{"formula": "monoclinic Ga2O3", "case": "(Cl_O + Zn_Ga) complex, charge 0, on the O site with 3 Ga at 1.84 to 1.94 Å and the Ga site with 4 O at 1.84 to 1.87 Å, atom: O with 2 Ga at 1.81 to 1.87 Å and 1 Zn at 1.86 Å, 1.9 Å from the defect", "xc": "r²SCAN", "ground-state Bader charge of O [e]": -1.28, "O Bader charge variation ΔQ with respect to the perfect lattice [e]": 0.02}
{"formula": "A-La2O3", "case": "C_O center, M_tot = 2 μ_B at q = +2, M_tot = 1 μ_B at q = +1", "xc": "HISS", "remark": "one charge is never the lowest (negative U); the host also self-traps holes; such values missed their lab check", "vertical emission energy for recombination of a valence band hole with the defect in charge state +1 [eV]": 2.53, "vertical excitation energy from the VBM to the defect level, initial charge state +2 [eV]": 4.72}